With GGA-PBEsol, we obtain for Ga6P2As3Sb (P-4m2) (remark: without LO-TO splitting) a highest-frequency Γ mode without LO–TO splitting of 351 cm⁻¹.
With GGA-PBEsol, we obtain for trigonal CaScCu2Pb2 (P-3m1) (+0.5% biaxial strain in the (0001) plane) (remark: without LO-TO splitting) a highest-frequency Γ mode without LO–TO splitting of 216 cm⁻¹.